Crystal & Space group & Case & Functional & Result \\
\hline
InAlO$_3$ & R3m & -0.8% uniaxial deformation along [0001] & PBE & lattice parameter a 3.284 Å; cell length c 18.00 Å; ρ 5.622 g/cm^3; mean nearest-neighbor separation 1.952 Å; distance from aluminum to the closest atom in its first coordination shell 1.890 Å; maximum first-shell bond length around aluminum 1.900 Å \\
RhIrO$_4$ & Cmmm & +1% (100) biaxial strain & PBE & mean atomic volume 11 A^3/atom \\
PbMg$_4$SeTe$_4$ & R3m & - & r2SCAN & ρ 4.322 g/cm^3; mean nearest-neighbor separation 2.760 Å; lattice parameter a 4.510 Å; cell length c 58.49 Å; average Mg-site bond length (4 nearest neighbors) 2.753 Å \\
Cs4RhAuC4 & P-3m1 & - & PBE & CBM effective mass 0.41 m0 \\